CdMg2C3N6 in C2/m, no. 12
functional: AM05
remark: doubtful: it includes the strain energy of another functional's geometry
energy relative to the composition-weighted average of MgCN2 and CdCN2 in their R-3m forms: 3.897 meV/atom